{"formula": "LaThC2", "sg": "R-3m", "xc": "r2SCAN+rVV10", "crystallographic density D_x [g/cm³]": 8.53, "energy relative to the most stable decomposition products [meV per atom]": 219, "crystal binding energy relative to isolated atoms [eV atom⁻¹]": 6.64, "DOS(E_F) [per eV per atom]": 0.81}
{"formula": "LiPrMo2O8", "sg": "P2/c", "xc": "r2SCANh", "crystallographic density D_x [g/cm³]": 5.06, "energy relative to the most stable decomposition products [meV per atom]": 36}
{"formula": "Li8Ba3Ca3Si4N12", "sg": "P2", "xc": "r2SCAN+rVV10", "crystallographic density D_x [g/cm³]": 3.96, "energy relative to the most stable decomposition products [meV per atom]": 25, "crystal binding energy relative to isolated atoms [eV atom⁻¹]": 4.54}
{"formula": "NbCr2C2", "sg": "Cmcm", "xc": "r2SCAN", "crystallographic density D_x [g/cm³]": 6.69, "energy relative to the most stable decomposition products [meV per atom]": 189, "crystal binding energy relative to isolated atoms [eV atom⁻¹]": 5.80, "DOS(E_F) [per eV per atom]": 0.43}